DFT results

Q: What does RPBE//rev-vdW-DF2 give for the reaction Rh(PF3)2* → Rh(PF3)* + PF3* on Si-terminated MnP-type RhSi(011) (b < a < c) with 12.6 Si per nm² preadsorbed (1.58 nm² cell) (remark: this method puts whole depositions too far uphill; the search may have missed a lower arrangement of the layer)?
A: The reaction energy (each species adsorbed separately) is 0.02 eV.

Task: estimate the PBEsol ΔSCF on r²SCAN+rVV10 geometries result for an N atom (in C2H7Cl2HfN2; bonded to N, 2 C and Hf) of the adsorbed product of the step O-HfCl3* + Me2NNH2 → O-HfCl2(NHNMe2)* + HCl (earlier: HfCl4 binds at O-H and loses Cl as HCl) on α-cristobalite SiO2(101) with 4.9 single silanols per nm² (coverage 0.61 per nm²) (remark: its lab check passed, but had no case like this; the product may have lower forms).
Answer: core-level N 1s binding energy (from the vacuum level of the adsorbate-free surface, calibrated to one measured line) 406.16 eV